Computed values

crystal  case  functional  remark  net Hf loading per cycle at T = 300 °C [atoms/nm²]  net Si loading per cycle at T = 300 °C [atoms/nm²]  net Hf loading per cycle at T = 400 °C [atoms/nm²]  net Si loading per cycle at T = 400 °C [atoms/nm²]
HfSi by thermal ALD from HfCl4 (first pulse), SiCl4 (second pulse) and H2 (third pulse) on the Si-terminated HfSi(210) surface (axes b < c < a)  doses: 10 Pa for 2 s then 100 Pa for 10 s then 100 Pa for 10 s, with 5 s purges  a mean-field microkinetic model on optB88-vdW//rev-vdW-DF2 (worse than guessing on published processes)  this model missed its lab check; some by-products' volatility is assumed; no growth of HfSi; that may be false, as this functional puts deposition too far uphill  0.00  0.00  0.00  0.00